First-principles data

## CsNaWCl6 in P312
r2SCAN+rVV10 results
atomic volume: 33 A^3/atom

## Zr-Ag-Al-Ga compound Zr$_4$Ag$_4$Al$_3$Ga in Imm2
HSE06 results
atomic volume: 19 A^3/atom

## YPt$_3$P (yttrium platinum phosphide) in I4mm
MACE-MPA-0 (machine-learned potential) results
atomic volume: 18 A^3/atom

## ordered Al$_{0.5}$Ga$_{1.5}$Te$_3$ in P1
r2SCAN results
atomic volume: 32 A^3/atom